Calculated properties

TiCl4 on pristine WC(0001) with an outermost W layer, coverage 1.14 per nm², intact; rev-vdW-DF2 (remark: at best metastable, as a reacted form is lower in r2SCAN+rVV10); shortest Ti_ads–W_surf bond distance: 2.41 Å
TiCl4 adsorbed on bare W(110), coverage 0.88 per nm², intact; rev-vdW-DF2 (remark: at best metastable, as a reacted form is lower in r2SCAN+rVV10); shortest Ti_ads–W_surf bond distance: 2.71 Å